Computed values

In3Se2S2 in #12 by DFT (PBEsol) → formation energy -0.5 eV/atom
Y3Pd2 in #148, Zr incorporated on the Y sublattice (10-fold site), on 1 of 18 sublattice sites by r2SCAN+SOC → density of states within about 0.4 eV of the Fermi level 0.959 states/eV per atom
Ti2CuAl in #156, neutral vacant Ti site (site 4 of 4), 32-atom supercell by r2SCAN meta-GGA → density of states within about 0.4 eV of the Fermi level 0.796 states/eV per atom
Bi3SbS2Te4 in Pm by rVV10 → theoretical band gap 0.2 eV